First-principles data

(100) Mo1 Pt4 Rh4 surface in I4/mmm, 8.2 Å slab by DFT-HSE06 => computed energy band gap 0.0 eV
Au5 Sr1 Zn1, (100)-oriented film, approximately 11 Å thick, with Pt on the outermost Au sites by DFT-r2SCAN => computed energy band gap 0.0 eV
Co1 Pt2 Si3 in P2_1/m by DFT-PBEsol => computed energy band gap 0.0 eV
(100) As2 Mo1 surface in Cmc2_1, 9.7 Å slab by optB88-vdW => computed energy band gap 0.0 eV [measured: bulk As2 Mo1 (C2/m): band gap 0 eV (a metal, no gap)]
Fe1 N2 Sr1 in Cmce by DFT-HSE06 => computed energy band gap 0.0 eV
Ge4 Se3 Sn1 Te2 in I4mm by DFT (LDA) => computed energy band gap 0.3 eV
O8 Si1 Ti3 in Immm by DFT-HSE06 => computed energy band gap 3.1 eV
TiRu4Ge3 in I4/mmm, (100) surface, 8.5 Å film by DFT-HSE06 => computed energy band gap 0.0 eV
η-AuSn4 in Ccce, (010) surface, 17.6 Å film by DFT-HSE06 => computed energy band gap 0.0 eV
(010) Ge1 V5 surface in Cmmm, 18.4 Å slab by DFT-PBEsol => computed energy band gap 0.0 eV
S1 Sb3 Sc4 in Cmmm by DFT-HSE06 => computed energy band gap 0.0 eV
Ag1 Cs2 F6 Sc1 in Fm-3m by GAM => computed energy band gap 4.2 eV
As1 Au3 Cs1 Rb2 Sb1 in Cm by AM05 => computed energy band gap 1.2 eV
(001) Mg2 O4 Si1 surface in Fddd, 13.5 Å slab by DFT-HSE06 => computed energy band gap 5.1 eV [measured: bulk Mg2 O4 Si1 (forsterite, Pnma): band gap 8.8 eV (298 K, approximate value)]
(11-20) Al2 As5 B2 In1 surface in R3m, 7.6 Å slab by DFT-PBEsol => computed energy band gap 0.7 eV
Y2Sb, (001) film, about 8 Å thick, with Sc for the outermost Y by HSE12s => computed energy band gap 0.0 eV
HfTe in P4/nmm by BEEF-vdW => computed energy band gap 0.0 eV
Ag1 Pd1 Sn2, (11-20)-oriented film, thickness: approx. 10 Å by DFT-HSE06 => computed energy band gap 0.0 eV
Sc2IrCoGa4 in Amm2, (010) surface, 8.1 Å film by HISS => computed energy band gap 0.0 eV
P2 Rh2 S1 Se1 in P2_1 by DFT-PBEsol => computed energy band gap 1.2 eV
F1 Tl1, (010)-oriented film, approximately 9 Å thick, with Cs on the outermost Tl sites by GW (G0W0 from r2SCAN) (remark: doubtful) => computed energy band gap 5.6 eV
H6 Ir1 Na1 Pb1 in F-43m by optB88-vdW => computed energy band gap 2.1 eV
Mg1 S2 Te1 Zn2 in Imm2 by HSE12 => computed energy band gap 2.3 eV
Ti3VC2N2 in C2/m, (010) surface, 7.5 Å film by DFT-HSE06 => computed energy band gap 0.0 eV
Hf1 N2 Zr1 in Pmmn by DFT-r2SCAN => computed energy band gap 0.0 eV
Ga2 Se5 in C2/m by DD-RSH-CAM => computed energy band gap 2.0 eV
(100) Pt1 Sr1 Zn1 surface in P4/nmm, 6.5 Å slab by DFT-r2SCAN => computed energy band gap 0.0 eV
Ag3 F1 Se3 Te1 in R3m by DFT-HSE06 => computed energy band gap 1.6 eV
Ru2PtCuAl2 in Cmmm, (010) surface, 12.6 Å film by HISS+SOC => computed energy band gap 0.0 eV
(11-20) C2 Cr1 Ta1 V1 surface in R3m, 5.9 Å slab by DFT-HSE06 => computed energy band gap 0.0 eV
NaLiTe in P4/nmm, (100) surface, 11.2 Å film by rMS-RPBEl => computed energy band gap 2.4 eV
Hf2NiSi2 in C2/m, (010) surface, 5.8 Å film by DFT-HSE06 => computed energy band gap 0.0 eV